Computed values

Ca6Au5Cu [#65], neutral V_{Au} (site 3 of 3), relative to the pure elements, supercell of 36 atoms / r²SCAN / energy of formation 1.39 eV
Mg2YAg [#63], neutral Ag_{Mg}, relative to the pure elements, supercell of 32 atoms / LDA (remark: doubtful: it includes the strain energy of another functional's geometry) / energy of formation 0.02 eV
MnPt3O6 [#65], neutral V_{Pt} (6-fold site), relative to the pure elements, supercell of 30 atoms / HSE06 (remark: not the ground state; doubtful: it includes the strain energy of another functional's geometry) / energy of formation 3.88 eV
BaB6 [Pm-3m], neutral Ba vacancy, 56-atom cell, Ba-rich / PBEsol / energy of formation 5.93 eV
ordered Hf0.75Zr0.25S0.5Se1.5 [#1], neutral V_{Hf} (next to 2 S and 4 Se), relative to the pure elements, supercell of 36 atoms / rVV10 (remark: doubtful: it relaxed to a cell whose proportions differ from the given one's by over 8%) / energy of formation 6.52 eV
Mg3Cd3STe5 [#156], neutral V_{Cd} (next to 3 S and 1 Te), relative to the pure elements, supercell of 48 atoms / HSE06 (remark: doubtful: it includes the strain energy of another functional's geometry) / energy of formation 3.87 eV
CdInGaSe2Te2 [#5], neutral V_{Te}, relative to the pure elements, supercell of 35 atoms / PET-MAD-S 1.6 (machine-learned potential) / energy of formation 2.26 eV
Ti11Sb5 [#5], neutral N_{i}, supercell size: 32 atoms, chemical potential limit: Sb-rich / r2SCAN+SOC (remark: doubtful: it includes the strain energy of another functional's geometry) / energy of formation -2.19 eV
Ba2HgSb2 [Cmc21], neutral Sb vacancy (6-fold site), 30-atom cell, from the pure elements / PBEsol (remark: doubtful) / energy of formation 1.51 eV
Mg2WPd9 [#123], neutral Pd_{W}, relative to the pure elements, supercell of 48 atoms / r²SCAN / energy of formation 0.04 eV
Al2Ti2GeO9 [#12], neutral O_{i}, relative to the pure elements, supercell of 56 atoms / HSE06 / energy of formation 1.66 eV
Y10In3Te3 [#189], neutral In_{Te}, relative to the pure elements, supercell of 32 atoms / HSE06 (remark: doubtful: it includes the strain energy of another functional's geometry) / energy of formation 1.38 eV